Calculated properties

MgPb3S3Se in R3m, neutral Mg-on-Pb antisite (site 1 of 3), 32-atom cell, from the pure elements | MS0 (remark: doubtful: it includes the strain energy of another functional's geometry) | formation energy -1.65 eV
La2PtZn3Ga4 in P-4m2, neutral Ga vacancy (site 2 of 3), 40-atom cell, from the pure elements | PET-OMat-S (machine-learned potential) | formation energy 1.33 eV